Simulation summary

r²SCAN+rVV10 predicts that a 1T-PtTe2(0001)/trigonal Ta2C(0001) stack has a work of separation per unit area of 2.33 J/m2, a minimum interfacial distance of 2.69 Å and a contact potential difference of -0.540 eV.
r²SCAN predicts that a Hf3Ta gate electrode on a-HfO2 (remark: a learned potential made the glass; this method failed a lab check: effective work function on HfO₂) has a WF_eff of 3.52 eV.
r²SCAN+rVV10 gives a body-centered cubic Nb(110)/benitoite-type BaTiSi3O9(0001) stack a minimum interfacial distance of 2.12 Å and an interface dipole Δ of -0.212 eV.
r²SCAN+rVV10 with HSE06 band edges predicts that rutile-type IrO2(110) on a cubic Mg3NF3(100) substrate (remark: this method failed a lab check: a barrier's change between two metals on one substrate) has an n-type Schottky barrier of 4.09 eV and a p-type Schottky barrier of 1.39 eV.
r²SCAN+rVV10 gives I4/mcm V5Si3(100) on Im-3m W(100), fit 3 a work of separation per unit area of 7.25 J/m2, a minimum interfacial distance of 2.56 Å and a contact potential difference of -0.614 eV.
r²SCAN gives NbGe2 (I4/mmm) a net spin moment of 0.00 μB/atom.
r²SCAN+rVV10 predicts that a hexagonal MnAs(10-10)/hexagonal CaP(10-10) stack has a minimum interfacial distance of 2.41 Å and an interface dipole Δ of 2.01 eV.
r²SCAN+rVV10 gives a tetragonal CaHCl(001)/cubic NaCl(100) stack a work of separation per unit area of 0.455 J/m2, a minimum interfacial distance of 2.66 Å and an interface dipole Δ of 0.595 eV.
r²SCAN+rVV10 with HSE06 band edges predicts that hexagonal BN(0001)/cubic ScPtSb(110) has a valence-band edge of BN above that of ScPtSb of -3.42 eV and a conduction-band edge of BN above that of ScPtSb of 1.32 eV.
r²SCAN predicts that tetragonal Al3Co4Ta (I4/mmm) has a largest atom-resolved magnetic moment of 0.77 Bohr magnetons, a saturation magnetization of 0.268 T, an unsigned degree of spin polarisation at E_F of 45 % and a ferromagnetic stabilization energy relative to the lowest competing magnetic order of 19 meV per magnetic atom.
r²SCAN predicts that orthorhombic Fe2ScSi2 (Pbcm) has a net spin moment of 0.00 μB/atom.
r²SCAN+rVV10 with HSE06 band edges predicts that body-centered cubic Na(110) on a rhombohedral KErTe2(10-11) substrate (remark: this method failed a lab check: a barrier's change between two metals on one substrate; 4f levels left out) has an n-type Schottky barrier of 0.0573 eV and a p-type Schottky barrier of 1.59 eV.
r²SCAN gives LuNi2B2C (I4/mmm) (partner: Cu(001), face: (1 1 0)) a r²SCAN adhesion energy per unit area on copper (001) of 3.11 J/m2 and a wetting ratio W_ad/2γ with Cu(001) (r²SCAN) of 0.89.
r²SCAN with HSE06 band edges predicts that Zr3Sc on amorphous ZrO2 (remark: a learned potential made the glass; doubtful) has a p-type Schottky barrier of 4.25 eV.
r²SCAN+rVV10 gives an orthorhombic Ca2SnO4(010)/cubic CaO(100) stack a work of separation per unit area of 1.83 J/m2, a minimum interfacial distance of 2.12 Å and an interface dipole Δ of 2.47 eV.
r²SCAN gives an a-Nb0.5Zr0.5O1.64N0.41 gate dielectric on 4H-SiC (remark: a learned potential made the glass) a density of the dielectric of 4.80 g/cm³ and an electronic dielectric constant of the gate insulator of 5.20.
r²SCAN+rVV10 gives a cubic ScAl3(110)/hexagonal In2Se3(10-10) stack (remark: this method failed a lab check: work of separation) a work of separation per unit area of 1.58 J/m2.
r²SCAN+rVV10 predicts that a monoclinic Al2O3(100)/orthorhombic FeSe2(101) stack has a work of separation per unit area of 0.419 J/m2, a minimum interfacial distance of 2.91 Å and an interface dipole Δ of 0.307 eV.
r²SCAN+rVV10 predicts that a β-Zr2N2S(0001)/zircon-type ThSiO4(100) stack has a work of separation per unit area of 1.46 J/m2, a minimum interfacial distance of 2.09 Å and an interface dipole Δ of 0.138 eV.
r²SCAN+rVV10 gives a ζ-Fe2N-type W2C(010)/trirutile MgSb2O6(101) stack a minimum interfacial distance of 1.83 Å and an interface dipole Δ of -0.414 eV.
r²SCAN+rVV10 with HSE06 band edges gives orthorhombic MgGeN2(010)/antifluorite Na2Te(110) a valence-band edge of MgGeN2 above that of Na2Te of -1.30 eV and a conduction-band edge of MgGeN2 above that of Na2Te of 0.146 eV.
r²SCAN+rVV10 with HSE06 band edges gives Pna21 ZnCl2(010) on I4/mcm SrS2(001), fit 2 a valence-band edge of ZnCl2 above that of SrS2 of -2.72 eV and a conduction-band edge of ZnCl2 above that of SrS2 of 0.468 eV.
HSE06 with r²SCAN's spin-orbit shift gives the WTe2/WSTe vdW heterojunction a theoretical band gap E_g of WSTe of 1.65 eV and a theoretical band gap E_g of WTe2 of 1.14 eV.
r²SCAN+rVV10 with HSE06 band edges predicts that monoclinic La2Si2O7(001)/tetragonal GeO2(101) has a valence-band edge of La2Si2O7 above that of GeO2 of -0.513 eV and a conduction-band edge of La2Si2O7 above that of GeO2 of 2.69 eV.